Simulation summary

ordered Si0.625Ge0.375 [P-43m] by DFT-PBE → highest Γ-point phonon frequency of the simulation cell 456.2 cm^-1
MgHf2O5 [Cmcm] by HSE06@PBE → calculated direct band gap 6.538 eV